DFT results

With HISS, we obtain for the neutral point defect V(Cu) (site 1 of 2) in Al2Cu2IrPtTi2 (#115) (32-atom supercell) a density of states N(E) averaged over approximately E_F ± 0.4 eV of 0.440 states/eV per atom.
With GAM, we obtain for the neutral point defect V(Ge) in GeNTi2 (#166) (28-atom supercell) a density of states N(E) averaged over approximately E_F ± 0.4 eV of 0.684 states/eV per atom.
Calculations on the neutral point defect H(i) in LaSiZn (#109) (30-atom supercell) with hybrid DFT (HSE06) yield a density of states N(E) averaged over approximately E_F ± 0.4 eV of 0.436 states/eV per atom.
Calculations on the point defect Hf(Ti) in CFe3Ti (#221) (site fraction 1/8) with rMS-RPBEl yield a density of states N(E) averaged over approximately E_F ± 0.4 eV of 0.545 states/eV per atom.
With HISS, we obtain for AlIrMo5Ru (#25) a density of states N(E) averaged over approximately E_F ± 0.4 eV of 0.388 states/eV per atom.
With r2SCAN+rVV10, we obtain for the point defect Cu(Si) in Co2Si2Zr (#139) (site fraction 1/10) a density of states N(E) averaged over approximately E_F ± 0.4 eV of 0.523 states/eV per atom.
Calculations on I substituting for Te in PdTe2 (P-3m1) (16.7% I) with DFT (r2SCAN) yield a density of states N(E) averaged over approximately E_F ± 0.4 eV of 0.518 states/eV per atom.
Calculations on the point defect Ge(Si) in Fe3Sc2Si (#194) (site fraction 1/6) with hybrid DFT (HSE06) yield a density of states N(E) averaged over approximately E_F ± 0.4 eV of 0.383 states/eV per atom, a spin polarisation in the vicinity of the Fermi level of -34.96 %, a total spin magnetic moment of the cell of 38.39 μB and a largest atomic spin magnetic moment of 3.024 μB.